DFT results

Task: estimate the r2SCAN result for CoMg5 in C2/m.
Answer: atomic volume 19.7 Å³ per atom

Q: What does r2SCAN+U give for CrO (chromium(II) oxide) in Cccm?
A: The ⟨V_Bader⟩(Cr) is 11.7 Å^3 and the ⟨V_Bader⟩(O) is 11.9 Å^3.

Task: estimate the r2SCAN+U result for KNiCl3 (potassium nickel trichloride) in P63cm.
Answer: ΔH_f -1.53 eV atom⁻¹

Q: What does r2SCAN give for Al3Ir2NiTi2Zr in Amm2?
A: The plasma energy is 1.53 eV, the root mean square (RMS) electron velocity on the Fermi surface is 2.85 ×10⁵ m/s, the ρ_0λ product is 62.2 ×10⁻¹⁶ Ω m², the lowest plasma frequency ω_p is 0.75 eV, the ħω_p (max) is 2.29 eV and the best-axis ρλ is 28.3 ×10⁻¹⁶ Ω m².